{"compound": "As dangling bond (backed by two Ga and one In) with added OH near the interface of Al2O3 on In0.5Ga0.5As(110)", "system": "0.6 Å into In0.5Ga0.5As from interface 1 (top (110) face of In0.5Ga0.5As, in contact with Al2O3)", "method": "DFT-HSE06", "remark": "one site in one model; the passivant doesn't stay bonded at the defect; the defect moves or rebonds away from this site; its depth differs with its charge; this method missed its lab check", "isotropic part of the 75As hyperfine tensor at the atom with the largest spin, charge state -1 [MHz]": 0.6}